First-principles data

According to r2SCAN+U, Cu₂Sc₂O₅ [Pna2₁] (remark: without LO-TO splitting) has a highest optical phonon frequency at Γ of 673 1/cm. According to r2SCAN meta-GGA, KCuTe₂ [P4/nmm] has a mass density of 5.02 g cm⁻³, a formation energy ΔE_cp relative to the most competing phases of 16 meV atom⁻¹, a cohesive energy of the solid of 2.89 eV per atom and a total DOS at the Fermi energy of 0.40 per eV per atom. According to r2SCAN meta-GGA, the (101) surface plane of AgCu₂PS₄ [I4̄2m] has a γ_surf of 0.37 J/m². According to HSEsol, CsErS2 [R-3m] has a total (electronic + ionic) dielectric constant of 11.5.